DFT results

[RPBE] sulfur substituting for Al at the Σ3 (112)[1-10] symmetric tilt grain boundary in L1₂ Al3Sc, 0.61 solute atoms/nm² (remark: not checked against measurements): minimum E_seg with respect to an equivalent bulk Al3Sc site (negative if bound) = -1.26 eV